LDA run on MnBiInTe4 (R3m), 2D form, 1 ML finished: DOS within ~0.2 eV of EF = 0.260 states/eV per atom, spin polarization near the Fermi level = 31.87 %, largest local magnetic moment (spin contribution) = 4.534 Bohr magnetons
PBEsol run on Fe2Ni(10-10) slab (P-3m1), d_slab = 10.5 Å finished: DOS within ~0.2 eV of EF = 1.116 states/eV per atom, spin polarization near the Fermi level = -64.81 %, largest local magnetic moment (spin contribution) = 2.853 Bohr magnetons
PBEsol run on CoAuSi2 (Pmn21) finished: DOS within ~0.2 eV of EF = 0.372 states/eV per atom
optB86b-vdW run on Ta3Ge4Si2 (C2) finished: DOS within ~0.2 eV of EF = 0.389 states/eV per atom
PBE run on Ta2NbC3(0 0 1) slab (I4/mmm), d_slab = 20.0 Å finished: DOS within ~0.2 eV of EF = 0.303 states/eV per atom
PBEsol run on CaHfPt2 (Amm2), (010) surface, 6.8 Å film finished: DOS within ~0.2 eV of EF = 0.700 states/eV per atom
WC run on Ni2InSn(1 1 0) slab (Fm-3m), d_slab = 9.0 Å finished: DOS within ~0.2 eV of EF = 0.595 states/eV per atom
PW91 run on 2H-tantalum disulfide, 2D form, 1 ML finished: DOS within ~0.2 eV of EF = 0.752 states/eV per atom
SCAN run on AuSbTe2 (R3m) finished: DOS within ~0.2 eV of EF = 0.577 states/eV per atom, average Fermi velocity = 8.612 10⁵ m/s
r2SCAN run on FeCoPd2 (Pmmm), (110) surface, 4.4 Å film finished: DOS within ~0.2 eV of EF = 0.527 states/eV per atom, spin polarization near the Fermi level = -40.51 %, largest local magnetic moment (spin contribution) = 3.368 Bohr magnetons
PBE run on Co2HfSi2 (I4/mmm), (100) surface, 5.5 Å film finished: DOS within ~0.2 eV of EF = 1.038 states/eV per atom
r2SCAN+D3(BJ) run on Ag3Sn(1 0 0) slab (Pmmn), d_slab = 7.1 Å finished: DOS within ~0.2 eV of EF = 0.273 states/eV per atom
PBEsol run on WSiGe(0 1 0) slab (Pmmn), d_slab = 8.1 Å finished: DOS within ~0.2 eV of EF = 0.715 states/eV per atom
revPBE run on Pd (palladium), (001) slab, around 14 Å in thickness finished: DOS within ~0.2 eV of EF = 2.253 states/eV per atom
PBEsol run on NiAs (nickel arsenide), (10-10) slab, about 9 Å thick, with antimony in place of the outermost arsenic finished: DOS within ~0.2 eV of EF = 0.701 states/eV per atom
LDA (VWN) run on TiTaRu2 (Fm-3m), (110) surface, 4.4 Å film (remark: doubtful) finished: DOS within ~0.2 eV of EF = 0.801 states/eV per atom
LDA run on TiCrC2(11-20) slab (R-3m), d_slab = 7.3 Å (remark: doubtful) finished: DOS within ~0.2 eV of EF = 0.580 states/eV per atom
PBE run on Pt2Si (I4/mmm), (100) surface, 11.9 Å film finished: DOS within ~0.2 eV of EF = 0.394 states/eV per atom
LDA run on NbSnS3Se (Cm), sheet, 2 layers finished: DOS within ~0.2 eV of EF = 0.205 states/eV per atom
PBE+D4 run on InGaSb2 (Cm) finished: DOS within ~0.2 eV of EF = 0.386 states/eV per atom, average Fermi velocity = 9.247 10⁵ m/s
PBE run on B20 MnSi (P213), (001) surface, 4.5 Å film finished: DOS within ~0.2 eV of EF = 0.629 states/eV per atom, spin polarization near the Fermi level = -22.94 %, largest local magnetic moment (spin contribution) = 2.770 Bohr magnetons
LDA run on NaCl-type scandium phosphide finished: DOS within ~0.2 eV of EF = 0.131 states/eV per atom
optB88-vdW run on Au2AgSn(11-20) slab (P-6m2), d_slab = 4.2 Å finished: DOS within ~0.2 eV of EF = 0.480 states/eV per atom
PBEsol run on LiFeAs (P4/nmm), (100) surface, 5.7 Å film finished: DOS within ~0.2 eV of EF = 0.722 states/eV per atom, spin polarization near the Fermi level = -24.84 %, largest local magnetic moment (spin contribution) = 1.814 Bohr magnetons